rev-vdW-DF2 on r2SCAN+rVV10 geometries gives the reaction Si-CH3 + H2 → Si-H + CH4 of one molecule with one Si-CH3 bond in hydrogenated amorphous silicon carbonitride (a-SiCN:H, 39 at.% H, Si₃₆N₂₂C₂₈H₅₄ cell) (at one 1.87 Å bond picked as typical, with the attacked Si bonded to 2 N and 2 C, and the leaving C to 3 H and 1 Si at angles of 107°, 111° and 115° to the bond) (remark: not checked against measurements; the glass is a bond-switching model) a reactant complex energy with respect to the isolated molecule and the empty glass of -0.08 eV. PBE0-D3(BJ) on r2SCAN+rVV10 geometries gives the reaction Si-CH3 + HF → Si-F + CH4 of one molecule with one Si-CH3 bond in organosilicate glass (SiCOH) in porous form (methyl:Si = 2:3, cell formula Si₂₇C₁₈O₄₅H₅₄) (at one 1.84 Å bond picked for a low product, with the attacked Si bonded to 3 O and 1 C, and the leaving C to 3 H and 1 Si at angles of 109°, 111° and 113° to the bond) (remark: not checked against measurements; the glass is a bond-switching model) a reactant complex energy with respect to the isolated molecule and the empty glass of -0.07 eV.